Computed values

According to DFT (LDA), Tl5InS4 (C2/m, monoclinic) has a direction-averaged hole mass mh (harmonic mean) of 0.555 m_e. At the DFT-r2SCAN level, RbAuS2 (Cmcm, orthorhombic) shows a direction-averaged hole mass mh (harmonic mean) of 1.227 m_e. At the DFT-r2SCAN level, Li2Ta5NbO16 (Pc) (remark: doubtful) shows a direction-averaged hole mass mh (harmonic mean) of 2.267 m_e. According to DFT-r2SCAN, Al2InB3P3Sb3 (P31m, trigonal) has a direction-averaged hole mass mh (harmonic mean) of 0.263 m_e, a GH of 59.58 GPa, an E_Hill of 145.6 GPa, a ΔE_mix vs. P3m1 InBPSb and P3m1 AlBPSb of -5.459 meV per atom, an isotropic Poisson ratio (VRH) of 0.222 and a Vickers hardness HV from an empirical formula of 8.996 GPa. At the AM05 level, Sr4SiGeO8 (Cmmm, orthorhombic) (remark: doubtful) shows a direction-averaged hole mass mh (harmonic mean) of 1.376 m_e. At the DFT-PBEsol level, TaNbO5 (Pmc21, orthorhombic) (remark: doubtful) shows a direction-averaged hole mass mh (harmonic mean) of 4.792 m_e. At the DFT-PBEsol level, Cs2SnBrI3 (Immm, orthorhombic) shows a direction-averaged hole mass mh (harmonic mean) of 0.125 m_e, a GH of 5.08 GPa, an E_Hill of 13.57 GPa, an isotropic Poisson ratio (VRH) of 0.336 and an aggregate compressional wave velocity VP of 2.217 km/s. At the DFT-r2SCAN level, Ba4SnS5 (I4/m, tetragonal) shows a direction-averaged hole mass mh (harmonic mean) of 0.576 m_e and a median of the energy distribution of optical transitions of 4.877 eV. At the BEEF-vdW level, Ba3MoO6 (C2/m, monoclinic) shows a direction-averaged hole mass mh (harmonic mean) of 1.955 m_e. According to DFT-r2SCAN, AgCuIn2S4 (I-42m, tetragonal) has a direction-averaged hole mass mh (harmonic mean) of 0.228 m_e. According to vdW-DF2, Li2HfCl6 (R-3, rhombohedral) has a direction-averaged hole mass mh (harmonic mean) of 1.762 m_e. At the DFT-PBEsol level, Ga2AlP3 (C222, orthorhombic) shows a direction-averaged hole mass mh (harmonic mean) of 0.254 m_e. According to DFT (LDA), a freestanding sheet of GeSe (R-3m, rhombohedral) (1L) has a direction-averaged hole mass mh (harmonic mean) of 0.240 m_e. At the TASK level, Cs2Rb2TeSe (Imma, orthorhombic) (remark: doubtful) shows a direction-averaged hole mass mh (harmonic mean) of 3.304 m_e. According to HLE17, Cu2ZnBr4 (P-42m, tetragonal) has a direction-averaged hole mass mh (harmonic mean) of 1.496 m_e. According to SCAN, Cd2SnGeP2As2 (C2) has a direction-averaged hole mass mh (harmonic mean) of 0.080 m_e. At the r2SCAN+SOC level, Cd5SSeTe3 (Cm) shows a direction-averaged hole mass mh (harmonic mean) of 0.196 m_e. According to DFT-PBEsol, RbGaP (C2/m, monoclinic) has a direction-averaged hole mass mh (harmonic mean) of 0.409 m_e, a GH of 20.27 GPa, an E_Hill of 49.47 GPa, an isotropic Poisson ratio (VRH) of 0.221 and an aggregate compressional wave velocity VP of 3.688 km/s. According to DFT (LDA), SnZrBr6 (C2/m) (remark: doubtful) has a direction-averaged hole mass mh (harmonic mean) of 0.407 m_e. At the r2SCAN+D4+SOC level, In3GaTe2Se2 (Pm, monoclinic) shows a direction-averaged hole mass mh (harmonic mean) of 0.205 m_e. At the rev-vdW-DF2 level, Hf2Zr3SSe9 (Cm, monoclinic) (remark: doubtful: the gap is so narrow that the bands may be inverted) shows a direction-averaged hole mass mh (harmonic mean) of 0.543 m_e. According to DFT-r2SCAN, LaYAl2O6 (Imm2) (remark: doubtful) has a direction-averaged hole mass mh (harmonic mean) of 1.065 m_e. According to HISS, Ba3Zn2NiO6 (C2) has a direction-averaged hole mass mh (harmonic mean) of 1.819 m_e, a GH of 39.04 GPa, an E_Hill of 103.3 GPa, a highest zone-center phonon frequency of the computed cell of 662.8 cm-1, a max. atomic spin moment ms of 1.689 Bohr magnetons and an isotropic Poisson ratio (VRH) of 0.323. At the PBEsol+D3 level, Mg3HgTe3Se (R3m, rhombohedral) shows a direction-averaged hole mass mh (harmonic mean) of 0.290 m_e and a ΔE_mix vs. P-43m Mg3HgTe4 and P-43m Mg3HgSe4 of 7.801 meV per atom. According to DFT-HSE06, Mg2ZnHgSe4 (Cm) has a direction-averaged hole mass mh (harmonic mean) of 0.413 m_e and a ΔE_mix vs. Cm MgHgSe2 and Cm MgZnSe2 of 5.663 meV per atom. At the HLE16 level, perovskite YGaO3 (Pnma) shows a direction-averaged hole mass mh (harmonic mean) of 1.402 m_e. According to OFR2, Ba2Hf2ZrO8 (C2/m) (remark: doubtful) has a direction-averaged hole mass mh (harmonic mean) of 3.141 m_e. According to HISS, Mg3Se2Te (Cc, monoclinic) (remark: doubtful) has a direction-averaged hole mass mh (harmonic mean) of 0.884 m_e. At the rev-vdW-DF2 level, HfZr2S6 (P-31m, trigonal) shows a direction-averaged hole mass mh (harmonic mean) of 0.704 m_e. According to optB88-vdW, a freestanding sheet of AgAuCl4 (C2/c, monoclinic) (1L) (remark: doubtful) has a direction-averaged hole mass mh (harmonic mean) of 2.683 m_e. According to SCAN+rVV10, YSc2Ag3S6 (P31m) has a direction-averaged hole mass mh (harmonic mean) of 0.781 m_e and a ΔE_mix vs. P3m1 YAgS2 and P3m1 ScAgS2 of 3.187 meV per atom. At the DFT-PBEsol level, RbGaPH (P3m1, trigonal) shows a direction-averaged hole mass mh (harmonic mean) of 0.587 m_e, a GH of 25.57 GPa, an E_Hill of 62.89 GPa, an elastic tensor component C11 of 98.19 GPa and an elastic tensor component C12 of 26.02 GPa.